Crystal  Space group  System  Method  Remark  Result  measured
rhombohedral Si₂GeSn  R3m  neutral Ge self-interstitial, supercell size: 52 atoms, reference: pure elements  r²SCAN  doubtful  formation energy E_f 3.5 eV  -
tetragonal Al₂NP  P4̄m2  (100) slab, 16.0-Å-thick slab  r²SCAN  -  ionisation energy 5.0 eV  -
orthorhombic CoNiCu₂  Pmmm  (110) slab, 8.1-Å-thick slab  PBEsol  -  work function 5.0 eV  -
PdNiSi2  Pmmn  (010) surface, 6.6 Å film  r²SCAN  -  calculated band gap Eg 0.0 eV  -
monoclinic Cd₂SbPS₆  Cm  two-dimensional structure, N = 2 layers  HSEsol  -  calculated min. direct gap 2.321 eV  -
In2NP  P3m1  (11-20) surface, 3.9 Å film  r²SCAN  -  calculated min. direct gap 1.978 eV  -
Heusler Ni₂MnSn  Fm3̄m  (110) slab, 4.2-Å-thick slab  r²SCAN+rVV10  doubtful: it includes the strain energy of another functional's geometry  surface formation energy 1.5 J/m2  -
tetragonal MnFe₂Ni  P4/mmm  (110) slab, 3.4-Å-thick slab  LDA  -  D(E) averaged from about 0.2 eV below to about 0.2 eV above EF 1.595 states/eV per atom; spin polarization near EF -24.82 %; largest atomic spin magnetic moment 2.792 Bohr magnetons  -
orthorhombic CsFeS₂  Imm2  -  r²SCAN  -  unit cell dimension a 7.200 Å; lattice constant b 12.06 Å; lattice parameter c 5.463 Å  -
CdTeMoO6  P-421m  sheet, 2 layers  PET-MAD-S 1.6+D3(BJ) (machine-learned potential)  -  energy of cleavage 0.6 J/m2  -
GeSb₂SeTe₃  -  two-dimensional structure  r²SCAN  doubtful  conduction band minimum below the vacuum level 5.2 eV  -
tetragonal Cr₂Tl  I4/mmm  neutral Tl on the Cr site, supercell size: 27 atoms, chemical potential limit: Tl-rich  PBEsol  -  formation energy E_f 3.4 eV  -
Ni4AuCuSn2  R-3m  -  r²SCAN  -  D(E) averaged from about 0.4 eV below to about 0.4 eV above EF 0.510 states/eV per atom  -
rhombohedral zinc thioindate  -  neutral Zn monovacancy, supercell of 28 atoms  LDA  -  calculated occupied-unoccupied gap 0.000 eV  -
Lu2O3  R-3c  -  PBEsol  -  static k value 15  Lu2O3 (Ia-3): static permittivity 12.9 (293 K, at 0.5 to 1.5 MHz)
rhombohedral KSbO₃ (potassium metaantimonate)  R3̄  (112̄0) slab, 10.8-Å-thick slab  PBEsol  -  ionisation energy 6.4 eV  -